Computed values

NbN (niobium(III) nitride) in No. 221; r2SCAN; total magnetic moment per atom: 0.00 μB per atom
SrGaSiH in No. 156; r2SCANh; total magnetic moment per atom: 0.00 μB per atom
Cs3Pd3S4 in Cmmm; r2SCAN; total magnetic moment per atom: 0.00 μB per atom
MnO2 (manganese(IV) oxide) in No. 84; r2SCAN; total magnetic moment per atom: 0.00 μB per atom